We ran TASK on r2SCAN geometries on Zn2SnO4 (P4122) with Mo on 6.25% of the Sn sites (7.7×10²⁰ cm⁻³) (periodic array of neutral dopants, at the undoped r2SCAN lattice, no spin-orbit coupling) (remark: not checked against measurements) and found that its calculated centroid of the lowest majority-spin Mo-d-derived gap state relative to E_VBM is 1.91 eV, its calculated bottom of the lowest majority-spin Mo d level in the gap (above the valence band edge) is 1.82 eV, its calculated top of the lowest majority-spin Mo-d gap state relative to the VBM is 1.99 eV, its occupation of the lowest majority-spin Mo d level in the band gap is 100 % and its share on Mo of the lowest majority-spin Mo d level in the gap is 73 %.
When antipolar orthorhombic (Pbca) Hf0.5Zr0.5O2 with Ca on 6.25% of the cation sites and compensating vacancies on 3.12% of the O sites (clamped to the polar phase's (111) plane at 0% biaxial strain, in its own lowest orientation, one quasi-random Hf15Zr15Ca2O62 cell) is calculated with r2SCAN+rVV10, the effective coordination number of oxygen is 3.4 and the average length of bonds to O is 2.139 angstrom.
When perovskite CaTiO3 with 4 Ba for Ca and 4 Hf for Ti in 8 formula units (one quasi-random cell, stress-free, space group P1) is calculated with r2SCAN+rVV10 (remark: not checked against measurements), the Ba effective coordination number is 10.5, the largest Ba displacement magnitude u_max from ideal positions is 0.15 angstrom, the mean Ti–X distance (X = bonded atom) is 1.939 angstrom, the minimum bond length around Ti is 1.795 angstrom, the Ti effective coordination number is 5.1 and the largest Ti displacement magnitude u_max from ideal positions is 0.26 angstrom.
We ran B3LYP-D4/C-PCM on the transition state in the aqueous oxidation of the Si-Si bond of Si(SiH3)(OH)2-SiH3 (a cluster model of silicon) by Br2 (3 further explicit waters, etchant at 1 mol/L, one-step oxidation; at this point: 2 Si-Br bonds form, Si-Si breaks and Br-Br breaks) and found that its length of the Si–Si bond to the leaving group is 2.527 angstrom, its imaginary-mode frequency ν_i (magnitude) is 140 cm⁻¹, its length of the partially formed Si-Br bond is 3.074 angstrom and its angle between the forming bond and the leaving-group bond is 62 deg.
When the titanium-zirconium pair (TiAl–ZrAl) in w-AlN (charge -2, atom: Zr with 5 N at 2.09 to 2.62 Å and 1 Ti at 2.60 Å, part of the defect) is calculated with PBEsol ΔSCF on r2SCAN geometries (remark: such values missed their lab check, which had only other elements), the Zr 3d core-level binding energy shift relative to substitutional Zr on the Al site in charge state +1 is -4.39 eV.
We ran r2SCAN+rVV10 on the reaction NH3(g) → N(surface) + 3/2 H2(g) on N-adsorbed NiSi(010) (10.6 atoms/nm² on the bare surface, Pnma setting with b shortest) (surface unit cell of 1.13 nm²) (remark: not checked against measurements; a rebuilt layer, which a real surface needn't reach; the starting surface has a lower form) and found that its coverage-averaged reaction energy, 0 → this coverage is 0.01 eV.
We ran DFT-HSE06 on the titanium-oxygen pair (Ti_{Zr}–Oᵢ) in m-ZrO₂ (charge -1, spin 1/2, about C1 symmetry, nucleus: Zr with 7 O at 2.06 to 2.28 Å, 3.2 Å from the atom with the most spin) (remark: this charge is never the stable one; the isotropic part lacks core polarization) and found that its b(⁹¹Zr) (axial hf coupling, A∥ = a + 2b) is 0.25 MHz.
We ran DFT-HSE06 on a copper dopant on a gallium site (CuGa) in zinc blende GaP (charge 0, spin 1, about C3v symmetry, nucleus: P with 1 Cu at 2.31 Å and 3 Ga at 2.34 to 2.37 Å, 2.31 Å from the atom with the most spin, mean of 3 alike) (remark: sensitive to the k-mesh; the isotropic part lacks core polarization) and found that its A_iso(³¹P) is 95.3 MHz and its dipolar ³¹P hyperfine coupling T (A∥ = A_iso + 2T) is 43.8 MHz.
We ran DFT-r2SCAN on Sc on Si's site next to vanadium (V, which isn't a vacancy) on Si's site in 4H-SiC (space group P63mc) (on the quasi-cubic site of Si and the quasi-cubic site of Si, net spin 1 μB at charge -1 and 2 μB at charge -2) (remark: the pair isn't bound at some charges; such values missed their lab check) and found that its Franck–Condon energy E_FC in final charge state -1, from the ground-state geometry of initial charge state -2 is 0.35 eV, its Huang-Rhys parameter for charge state -1, from the relaxed geometry of charge state -2 is 4.5, its 1D effective phonon energy ħΩ, charge -1, -1/-2 CCD is 69 meV, its Franck–Condon energy E_FC in final charge state -2, from the ground-state geometry of initial charge state -1 is 0.34 eV, its Huang-Rhys parameter for charge state -2, from the relaxed geometry of charge state -1 is 4.5 and its 1D effective phonon energy ħΩ, charge -2, -1/-2 CCD is 66 meV.
We ran r2SCAN+rVV10 on rescaled r2SCAN geometries on I trapped at a vacancy of N in TiAlN2 (space group I41/amd) (I next to 3 Al and 3 Ti and 10 N, including the vacancy's formation, I taken from HI with release of H2, removed N referred to the pure element) (remark: not checked against measurements; the small cell strains the trapped impurity, raising its energy) and found that its heat of solution without zero-point correction is 12.87 eV and its zero-point-corrected dissolution energy (zero-point term from r²SCAN) is 12.90 eV.
We ran DFT-HSE06 on the germanium-phosphorus pair (GeSi–PSi) in beta-Si₃N₄ (charge 0, spin 1/2, about C1 symmetry, nucleus: Si with 4 N at 1.74 Å, 4.52 Å from the atom with the most spin) (remark: this charge is never the stable one) and found that its spin density integrated over the atom's Voronoi cell is 0.005 electrons, its s-projected spin magnetization within the atom's PAW sphere is 0.002 electrons, its atomic p spin population ρ_p (PAW sphere) is 0.002 electrons and its d-orbital spin population in the atom's PAW sphere is 0.001 electrons.
When the boron-scandium pair (BMg–ScMg) in B1 MgO (charge -1, spin 1/2, about Cs symmetry, nucleus: Sc with 6 O at 2.05 to 2.41 Å and 1 B at 2.38 Å, part of the defect, 2.38 Å from the atom with the most spin) is calculated with DD-PBE0 on HSE06 geometries (remark: transition-metal guests' couplings missed their lab check), the Fermi contact hyperfine coupling of ⁴⁵Sc is -5.48 MHz and the ⁴⁵Sc dipolar hyperfine coupling constant T (A_∥ = a_iso + 2T) is 8.49 MHz.
When a C atom (bonded to 3 F and C) of intact adsorbed CF3COOH on bare anatase TiO2(101) (coverage 0.86 per nm²) is calculated with HSE06 ΔSCF on r2SCAN+rVV10 geometries (remark: not checked against measurements), the C 1s core-level shift (CLS) from the line of C with bonds to 3 F and to C in gas-phase CF₃COOH is -1.01 eV.
When the fluorine-oxygen pair (Fᵢ–Oᵢ) in Ge-I (at the measured lattice, charge +1, Cs symmetry, local vibrational mode: the highest of 4, an asymmetric Ge-O-Ge stretch) is calculated with DFT-r2SCAN, the isotopic shift in harmonic frequency when the defect's ¹⁶O is replaced by ¹⁸O is -39.0 cm⁻¹.
When Ca on Ga's site next to Mg on Ga's site in wurtzite GaN (space group P63mc) (charge 0, spin 1, about C1 symmetry, nucleus: Ga with 4 N at 1.92 to 1.95 Å, 1.93 Å from the atom with the most spin) is calculated with r2SCAN on HSE06 geometries (remark: the sign means little, as η is near 1), the nuclear quadrupole coupling constant (NQCC) of gallium-69 is -9.60 MHz.
We ran DFT-r2SCAN on cubic BAs (space group F4̄3m) (stretched equally in all directions within (100), thickness unconstrained) and found that its volume strain ε_V at 12% in-plane biaxial strain is 18.0 %, its volume strain ε_V at 14% in-plane biaxial strain is 20.4 %, its volume strain ε_V at 16% in-plane biaxial strain is 22.8 %, its volume strain ε_V at 18% in-plane biaxial strain is 24.7 %, its volume strain ε_V at 20% in-plane biaxial strain is 26.5 % and its volume strain ε_V at 22% in-plane biaxial strain is 27.8 %.
When the carbon-zirconium pair (CO–ZrAl) in α-Al₂O₃ (space group R3̄c) (ground-state configuration in each charge state) is calculated with DD-r2SCAN (remark: not checked against measurements), the relaxation volume in charge state +1 with the Fermi level at the valence band maximum is 15.1 Å3, the relaxation volume (charge state +1, electron reservoir at the CBM) is 23.2 Å3, the dE_f/dε_∥ ((001) biaxial strain, tension positive, charge state +1, E_F = E_VBM) is -412 meV/%, the dE_f/dε for uniaxial stress ∥ [100] (ε > 0 in tension, q = +1, E_F = E_VBM, min. over orientations) is -173 meV/% and the max ∂E_form/∂ε for [100] uniaxial stress, tension positive, maximum taken over orientations, charge state q = +1, ε_F = VBM is -129 meV/%.
We ran BEEF-vdW on rescaled rev-vdW-DF2 geometries on interstitially dissolved F in the subsurface region of CoSi₂(110) terminated by Co and Si (weakest-bound F at 9.9 atoms/nm² (8/cell), most stable subsurface site at depth ≤ 2.15 Å, others still adsorbed) (remark: the same calculation in rev-vdW-DF2 missed its lab check on pure metals; the layer reconstructs the surface, and other reconstructions may be lower; reference state: metastable, as a structure with a displaced host atom lies lower) and found that its E_rel with respect to F_ads is 3.22 eV.
We ran harmonic transition-state theory on RPBE//rev-vdW-DF2 on Mo((CH₃)₃CN)2(N(CH₃)₂)2* → Mo((CH₃)₃CN)(N(CH₃)₂)2* + (CH₃)₃CN* on Mo(110) with 4.6 CO/nm² preadsorbed (1.75 nm² surface supercell) (remark: may be too fast, as any rise to the separated fragments isn't counted) and found that its log₁₀ of the forward rate constant k_f (s⁻¹) at 200 °C is 5.7, its log₁₀ of the forward rate constant k_f (s⁻¹) at 300 °C is 7.0 and its log₁₀ of the forward rate constant k_f (s⁻¹) at 400 °C is 7.9.
When an In atom (bonded to 6 O; 2.70 Å from the defect) at interstitial H (charge +1; as a hydroxyl; nearest metals Ga at 2.4 Å, Zn at 2.6 Å, Zn at 2.7 Å, In at 2.7 Å and Ga at 3.0 Å) in amorphous In-Ga-Zn-O (In:Ga:Zn = 2:1:3) is calculated with DFT-r2SCAN (remark: such values missed their lab check, which had only other elements; a learned potential made the glass), the ¹¹⁵In quadrupole coupling C_Q (eQV_zz/h) is -191 MHz and the quadrupolar asymmetry parameter η_Q is 0.45.
We ran DFT-r2SCAN on an O atom (bonded to 3 In and 1 Ga; 3.17 Å from the defect) at interstitial H (charge -1; as a hydroxyl; nearest metals In at 2.5 Å, In at 2.6 Å, Ga at 2.6 Å, In at 2.6 Å and In at 2.8 Å) in amorphous In-Ga-Zn-O (In:Ga:Zn = 3:2:1) (remark: not checked against measurements; a learned potential made the glass; it may ionize in a larger cell; metals trap two of the electrons, and in HSE06 such forms are almost never as stable as charge +1; without the cell's charged background, about 0.2 eV higher per unit of positive charge; with the core hole its sign may differ) and found that its O 1s BE shift (initial state only) vs. mean O BE of the defect-free film is -0.21 eV and its initial-state ΔBE(O 1s) vs. the same atom without the defect is -0.31 eV.
When the reaction Si₃H₈* + Br* → SiH₃SiH₂SiH₂* + HBr* on Si-terminated tetragonal MoSi₂(112) precovered with 6.5 Br per nm² (1.24 nm² surface supercell) is calculated with r2SCAN+rVV10//rev-vdW-DF2 (remark: the same calculation in rev-vdW-DF2 missed its lab check on clean surfaces' barriers; the layer has a lower arrangement that the search missed; the barrier may be too high, as the path starts above the reactants' lowest state; the surface itself rearranges; the layer rearranges into a higher form than its reference, and a lower one may exist), the ΔE_TS relative to the clean surface (gas-phase reference for both) is 1.66 eV.
We ran DFT-HSE06 on an O vacancy holding one H (charge 0; as H on metal; the missing O was bonded to 2 Ga and 1 Zn; nearest metals Ga at 2.1 Å, Ga at 2.5 Å, Zn at 2.7 Å, Ga at 3.4 Å and In at 3.4 Å) in amorphous InGaZnO4 of low density (5.24 g/cm³) (remark: not checked against measurements; a learned potential made the glass) and found that its relative energy E_rel (zero at the mean of the two neighboring charge states, positive for a never-stable form) is 1.26 eV.
When a surface O atom (bonded to H and Si, and to Ru of the adsorbate; level with the adsorbate-free surface's top heavy atom) beside the adsorbed product of the step O-Ru(EtCp)* + O3 → O-Ru(EtCpO3)* (earlier: Ru(EtCp)(dmpd) binds at O-H and loses dmpd as Hdmpd; dmpd = 2,4-dimethylpentadienyl) on α-cristobalite SiO2(101) with 4.9 single silanols per nm² (coverage 0.61 per nm²) is calculated with r2SCAN+rVV10 (remark: the product may have lower forms), the O-H bond distance is 0.97 angstrom, the O-Si bond distance is 1.66 angstrom and the length of the O-Ru bond to the adsorbed species is 2.42 angstrom.
When a CuInP2S6-type monolayer of CuBiP2Se6 (uniform polarization reversal at fixed lattice, starting with the dipole pointing up, s is the path length over all atoms) is calculated with r2SCAN+rVV10 (remark: not checked against measurements), the E − E_start at s = 0.33 Å is 25.1 meV per 10-atom cell, the E − E_start at s = 0.71 Å is 62.8 meV per 10-atom cell, the E − E_start at s = 1.01 Å is 67.9 meV per 10-atom cell, the E − E_start at s = 1.29 Å is 74.2 meV per 10-atom cell, the E − E_start at s = 1.79 Å is 52.8 meV per 10-atom cell and the E − E_start at s = 2.13 Å is 29.0 meV per 10-atom cell.
We ran optB86b-vdW on r2SCAN geometries on a chromium interstitial defect (Crᵢ) in hexagonal Pd₂Si (space group P6̄2m) (remark: not checked against measurements) and found that its solution energy of Cr relative to bulk Cr is 1.60 eV.
When substitutional C on an O site with added H near the amorphous Al₂O₃/amorphous InGa₃Zn₂O₈ interface (5.9 Å from interface 1 on the amorphous InGa₃Zn₂O₈ side) is calculated with DFT-r2SCAN (remark: one site in one model; includes a wider rearrangement of the stack; an unsure charge correction; the passivant doesn't stay bonded at the defect; its depth differs with its charge; not checked against measurements), the energy required to remove the H atom to a free atom, with the Fermi level at the VBM of amorphous InGa₃Zn₂O₈ is 4.39 eV, the energy required to remove the H atom to a free atom, with the Fermi level at midgap of amorphous InGa₃Zn₂O₈ is 3.54 eV and the energy gain on capture of a free H atom (positive if bound), Fermi level at the a-InGa₃Zn₂O₈ conduction band minimum is 2.68 eV.
We ran r2SCAN+rVV10 on the band of the Si-H stretch of SiH3 bonded to Si (one mode per cell) at the reacting site after the step Si2H6(g) → SiH3* + SiH3* (at two bonded surface atoms (bare Si and bare Ge)) on (110)-oriented silicon with hydrogen surface termination outside the reaction site (1.3 nm² supercell) (remark: not checked against measurements; the product may have lower forms) and found that its surface-normal component of the infrared intensity per cell is 0.1 km/mol.
When SrO:Ba (rock salt, 8 Ba_Sr in 16 f.u.) (P1, one SQS, σ_ij = 0) is calculated with DFT-PBEsol (remark: not checked against measurements), the lowest zone-center optical phonon frequency of the 32-atom cell without LO-TO splitting is 60 cm⁻¹ and the Gamma-point frequency of the top optical branch (32-atom cell, nonanalytic term omitted) is 404 cm⁻¹.
When Zn diffusion along the (20-21)[1-210] symmetric tilt grain boundary in hcp Ru is calculated with DFT-PBEsol (remark: the same calculation in r2SCAN missed its lab check), the Zn_Ru–V_Ru pair migration barrier along [12̄10] is 1.40 eV and the Zn_Ru–V_Ru pair migration barrier along [101̄4̄] is 2.88 eV.
We ran one-shot HSE06 on r2SCAN+rVV10 orbitals and geometries on a slab model of the monoclinic HfO₂ (1̄11) surface (P21/c, free-standing, 6 cation layers) (clean surfaces, 2 Gd substituting for Hf and 1 O vacancy per 44 Å² cell, dopants in the subsurface (second) cation layer) (remark: the same calculation in r2SCAN+rVV10 missed its lab check; includes a move of the O vacancy to the surface) and found that its segregation energy referenced to dopants in the middle of the film (negative when segregation is favored) is -0.479 eV per Gd.
When interstitial N in BiSbTe3 (space group P2/m) (an ordered alloy) is calculated with DD-RSH-CAM (remark: this charge state isn't settled), the shortest N–Te bond length, q = -1 is 2.05 angstrom.